formula, symmetry, case, theory, remark, result
face-centered cubic iridium, -, "iridium-vacancy-assisted migration of iridium-site tantalum, path: the lowest for long-range travel", PBEsol, a rival form or path lies close; this method missed its lab check, "migration volume (positive if pressure raises the barrier) 3.2 Å3; lowest slope of migration energy vs. tensile biaxial strain in the (111) plane among hop orientations -165 meV/%; rate of change of the diffusion barrier with equibiaxial tensile strain in the (111) plane, highest value over orientations -64 meV/%; lowest (signed) strain coefficient of the migration energy among orientations, under uniaxial tension along [100] -204 meV/%; maximum strain derivative of the migration barrier over orientations, uniaxial stress along [100] (tensile strain positive) 75 meV/%"
InGaZnO₄ (IGZO), P2/m, "arsenic diffusing interstitially, with its cations ordered, path: the lowest for long-range travel along one line, charge +3", r²SCAN, a rival form or path lies close; not checked against measurements, migration volume (positive if pressure raises the barrier) 0.4 Å3; slope of migration energy vs. tensile biaxial strain in the (001) plane -159 meV/%; strain derivative of the migration barrier for uniaxial stress along [100] (tensile strain positive) -65 meV/%
ZB gallium(III) arsenide, -, "aluminum diffusing interstitially, path: the lowest for long-range travel, charge +1", r²SCAN, a rival form or path lies close; this method missed its lab check, "migration volume (positive if pressure raises the barrier) 5.0 Å3; slope of migration energy vs. tensile biaxial strain in the (001) plane -26 meV/%; lowest (signed) strain coefficient of the migration energy among orientations, under uniaxial tension along [110] -47 meV/%; maximum strain derivative of the migration barrier over orientations, uniaxial stress along [110] (tensile strain positive) 22 meV/%"
hcp Ru, P63/mmc, "C migration by the interstitial mechanism, path: the lowest for long-range travel along one line", RPBE, a rival form or path lies close; the same calculation in PBEsol missed its lab check, migration volume (positive if pressure raises the barrier) 2.3 Å3; slope of migration energy vs. tensile biaxial strain in the (001) plane -249 meV/%; strain derivative of the migration barrier for uniaxial stress along [100] (tensile strain positive) -93 meV/%